First-principles data

B3LYP-D4/C-PCM with 12 explicit outer waters predicts that [YCl(OH)(H₂O)₆]⁺(aq) (triangular dodecahedral, 2S+1 = 1) (remark: a species may have a lower form) has a mean bond length ⟨Y–Cl⟩ of 2.865 angstrom, an average Y–OH bond length of 2.254 angstrom, an average yttrium–water bond length of 2.446 angstrom, a number of solute–H···OH₂ hydrogen bonds to the outer waters of 9 and a number of HOH···solute hydrogen bonds from the outer waters of 5.